ω-Ti (10$\bar{1}$1) surface, 20.5 Å thin film by r²SCAN+rVV10 → surface energy γ 2.42 J/m^2; vs lab value: Ti (phase not stated): mean surface energy = 1.69 J/m² (solid-vapor, at the melting point)